Computed values

RhZr2 in I4/mmm by r²SCAN => density 8.20 g/cm^3, decomposition energy ΔEd (compound minus competing phases) -3 meV per atom, cohesion energy 6.20 eV atom⁻¹, N(EF) 0.73 per eV per atom
Zr2Hf3Si4 in P21/c by r²SCAN => density 8.52 g/cm^3, decomposition energy ΔEd (compound minus competing phases) -13 meV per atom, cohesion energy 6.38 eV atom⁻¹, N(EF) 0.49 per eV per atom
Ag2BaLi5 in Immm by r2SCAN+rVV10 => shear modulus of elasticity 9 GPa, Young modulus 24 GPa
Sn2AgAs3 in Cc by r2SCAN+rVV10 => heat of formation 0.0 eV atom⁻¹
Pd6P(001) surface in P21/c by r²SCAN => workfunction 4.5 eV
Pt6PdSb(331) surface in Fm-3m by r²SCAN => specific surface energy 1.6 J/m2
ZnHg3Te4(101) surface in I-42m by r²SCAN => specific surface energy 0.2 J/m2
CuAlP2S6 in R3, (0001) surface by r²SCAN => specific surface energy 0.0 J/m2